We ran LAK on r²SCAN geometries on an In atom (bonded to 5 O; to 6 O without the defect; 2.79 Å from the defect) at an O vacancy holding one H (charge +1; as H on metal; the missing O was bonded to 2 In, 1 Ga and 1 Zn; nearest metals In at 2.0 Å, Zn at 2.2 Å, In at 2.8 Å, Ga at 3.3 Å and Ga at 3.5 Å) in InGaZnO4 quenched into the amorphous state at 270 K ps⁻¹ (remark: such values missed their lab check, which had only other elements; a learned potential made the glass; includes a lasting rearrangement of the glass) and found that its C_Q(¹¹⁵In) is -121 MHz.